- Ni1 Pt3 Zn2 in C2/m: MACE-MPA-0 (machine-learned potential) mean atomic volume 14.2 Å³/atom